First-principles data

Crystal	Symmetry	Method	Result
Y₂PtCu	Amm2	r²SCAN+SOC	near-Fermi-level density of states (DOS, window half-width ≈ 0.2 eV) 0.585 states/eV per atom
Ag₂SnSb	Fm-3m	r2SCAN	mean atomic volume 22.5 Å³ per atom
MgCd3S3Se	Pm	r2SCAN	ε(0) 8.4
V₂MoMn	F-43m	PBEsol+SOC	near-Fermi-level density of states (DOS, window half-width ≈ 0.2 eV) 0.562 states/eV per atom